the gas-phase oxidative addition TaHCp2 + HI → TaH2Cp2I was studied in ωB97X-D3(BJ), where its atomic charge of Ta in the first reactant from Hirshfeld population analysis equals 0.24 e, its I–H bond length (reacting bond, second reactant) equals 1.61 Å, its I-H Mayer BO (reacting bond, reactant 2) equals 0.99 and its q(I) (Hirshfeld, second reactant) equals -0.06 e.